Simulation summary

[GGA-PBE] Br₂Mg₂MoO₄ (P4₂/mmc): magnetic moment = 0.0 μB per atom
[GGA-PBE] CN₂Th₉ (I4/mmm): magnetic moment = 0.0 μB per atom